DFT results

A sulfur substitutional on antimony (site 2 of 3) in In4Ga3Sb7 (#146) (1/14 substitution) was studied in DFT-PBEsol, where its computed energy gap between occupied and unoccupied states equals 0.000 eV.